First-principles data

DD-PBE0 predicts that interstitial O in amorphous InGaZnO4 of low density (5.24 g/cm³) (at a site where it rests at charge 0 as a peroxide ion, with O bonded to In at 2.15 Å, In at 2.43 Å, and O bonded to In at 2.15 Å, In at 2.23 Å) (remark: a learned potential made the glass; not checked against measurements, and a related check on crystals missed; one site in one model; includes a lasting rearrangement of the glass) has a (0/−2) transition level below the conduction band of 1.58 eV and a (0/−2) transition level above the valence band of 2.26 eV.